{"formula": "MgFePd2", "sg": "Pmmm", "xc": "TPSS", "remark": "not the ground state", "D(E) averaged from about 0.4 eV below to about 0.4 eV above EF [states/eV per atom]": 0.616, "degree of spin polarisation around EF [%]": -61.77, "max. atomic spin moment ms [Bohr magnetons]": 3.194}
{"formula": "LaScPd2In2", "sg": "P-3m1", "xc": "rMS-RPBEl", "D(E) averaged from about 0.4 eV below to about 0.4 eV above EF [states/eV per atom]": 0.663}
{"formula": "TiWSi2O8", "sg": "Pmm2", "case": "SL with (m, n) = (2, 2)", "xc": "MS1", "magnetic moment per atom [μB/atom]": 0.02}
{"formula": "ordered Ta0.5Nb0.5Pd", "sg": "Pmma", "case": "SL with (m, n) = (1, 1)", "xc": "PBEsol", "D(E) averaged from about 0.4 eV below to about 0.4 eV above EF [states/eV per atom]": 0.713, "Voigt–Reuss–Hill shear modulus [GPa]": 52.81, "VRH Young's modulus [GPa]": 146.6, "ν_VRH": 0.388, "longitudinal acoustic velocity (polycrystalline average) [km s⁻¹]": 4.796, "polycrystalline transverse sound velocity [km s⁻¹]": 2.055}
{"formula": "Ba2Sr2AgAuO4F2", "sg": "Cm", "case": "SL with (m, n) = (2, 2)", "xc": "PBEsol", "me* [m0]": 0.85}
{"formula": "MnCo2Ga4", "sg": "P4/mmm", "xc": "MVS", "magnetic moment per atom [μB/atom]": 0.46}
{"formula": "Zn4TeSSe2", "sg": "P222_1", "case": "SL with (m, n) = (2, 2)", "xc": "HSE06", "density [g cm⁻³]": 5.084, "mean distance to the closest neighbouring atom [Å]": 2.451, "cell parameter a [Å]": 5.741, "cell parameter along the b axis [Å]": 11.46, "c lattice constant [Å]": 5.750, "average distance from S to its 4 nearest neighbors [Å]": 2.395}
{"formula": "1T-tantalum disulfide", "xc": "HSE12s", "computed bandgap energy [eV]": 0.00}
{"formula": "MgCdC3", "sg": "P2/c", "case": "SL with (m, n) = (2, 2)", "xc": "PBEsol", "median photon energy hν for optical transitions [eV]": 3.421}
{"formula": "Sr2LiCuP2", "sg": "Pmm2", "case": "SL with (m, n) = (1, 1)", "xc": "HSE12", "harmonic mean of the directional hole effective masses [m0]": 0.361, "Voigt–Reuss–Hill shear modulus [GPa]": 39.44, "VRH Young's modulus [GPa]": 95.67, "ν_VRH": 0.213, "longitudinal acoustic velocity (polycrystalline average) [km s⁻¹]": 5.234, "polycrystalline transverse sound velocity [km s⁻¹]": 3.162}
{"formula": "NiRuAl3", "sg": "Cmmm", "case": "SL with (m, n) = (1, 1)", "xc": "HSE03", "V/N [Å³/atom]": 13.1}
{"formula": "YAgSi", "sg": "P6_3/mmc", "xc": "LDA", "D(E) averaged from about 0.4 eV below to about 0.4 eV above EF [states/eV per atom]": 0.422}